Crystal, Case, Theory, Remark, "Ionisation energy (from the bulk band edge, mean of both faces) [eV]"
a free-standing (010) film of 4 cation layers cut from non-polar orthorhombic (Pbcn) HfO2, "indexed on a 4.9 × 5.7 × 5.2 Å cell, bare", r2SCAN+rVV10, the same calculation in HSE06 missed its lab check; the k-mesh can miss a band edge, 7.89